With LAK on r2SCAN geometries, we obtain for a Zn atom (bonded to 4 O at 1.93 to 2.15 Å) in non-crystalline In–Ga–Zn oxide with [In]:[Ga]:[Zn] = 3:1:2 (quenched sample no. 3, free of defects) (remark: such values missed their lab check; a learned potential made the glass) a quadrupole coupling C_Q of ⁶⁷Zn of -27.7 MHz. Calculations on a Zn atom (bonded to 4 O; 2.46 Å from the defect) at an O vacancy holding two H (charge +2; as one H on metal and a hydroxyl; the missing O was bonded to 2 In, 1 Ga and 1 Zn; nearest metals Ga at 2.0 Å, In at 2.2 Å, Zn at 2.5 Å, In at 2.5 Å and Zn at 3.2 Å) in InGaZnO₄ in the amorphous phase with LAK on r2SCAN geometries (remark: such values missed their lab check; a learned potential made the glass) yield a quadrupole coupling C_Q of ⁶⁷Zn of -22.1 MHz.